formula; space group; method; formation energy [eV/atom]
LaY3In4; Pmma, No. 51; r2SCAN; -0.60
Au4In2Ge; P-1, No. 2; r2SCAN; -0.10
Na3LiU3S8; R-3m, No. 166; r2SCAN; -1.69
La3AgIn; Cmcm, No. 63; r2SCAN; -0.36
LaAgSnSe3; Cmcm, No. 63; r2SCAN+rVV10; -1.07
Zr5Si2Bi; I4/mcm; r2SCAN; -0.78
La3Pd7Ga2; I4/mmm; r2SCAN; -0.80
RbCuMgTe2; Cmme; r2SCAN+rVV10; -0.80
Ca2AmNbO6; Pc, No. 7; r2SCAN; -3.21
RbPuSeS; R3m, No. 160; r2SCAN+rVV10; -1.85
Na6Au7Cd16; Fm-3m; r2SCAN; -0.26
Ta5W4Rh; P4/mmm; r2SCAN; -0.19
Hf2ZrCoIr2Al3; Amm2, No. 38; r2SCAN; -0.84
ScCu2Zn10; Fmmm, No. 69; r2SCAN; -0.19
Cs3Cr2SnCl9; C2, No. 5; r2SCAN+U+rVV10; -1.74
Sr2Cu5Ge3; Ibam, No. 72; r2SCAN; -0.28
RbLiZnCl4; P21/m, No. 11; r2SCAN+rVV10; -1.89
RbLi3Zn4F12; Im-3, No. 204; r2SCAN; -2.78
Ho2CF2; P-3m1, No. 164; r2SCAN; -2.75
Zr2Ti; Pnma, No. 62; r2SCAN; 0.06
Y4SiBr6; Pbam, No. 55; r2SCAN+rVV10; -1.81
K3Cd2Cl2F5; I4/mmm; r2SCAN; -2.50
Na6CoBr6Cl2; R-3m, No. 166; r2SCAN+U+rVV10; -1.64
Nb2Rh2Pd; C2/m; r2SCAN; -0.40
CaYCu2Si2; P-3m1, No. 164; r2SCAN; -0.60
Nb4GaB2P; P-6m2, No. 187; r2SCAN; -0.74
Rh3Al4; R-3m, No. 166; r2SCAN; -0.98
KRu(PO4)2; P-1; r2SCAN; -1.99
C12H13N3O; P-1, No. 2; r2SCAN+rVV10; -0.14
La3Ni4Cu2; C2/m; r2SCAN; -0.24
MgNi2O4; Cmcm, No. 63; r2SCAN+U; -1.51
Ni3PtO6; R3, No. 146; r2SCAN+U; -0.95